First-principles data

formula	symmetry	case	theory	result
La2CuAu	#166	at the lattice parameters of La2PtAu	LDA	electronic density of states near the Fermi level (within about 0.2 eV) 1.767 states/eV per atom; mean carrier speed at the Fermi energy 1.899 10⁵ m/s
Ta5Ni	#12	-	LDA	electronic density of states near the Fermi level (within about 0.2 eV) 0.915 states/eV per atom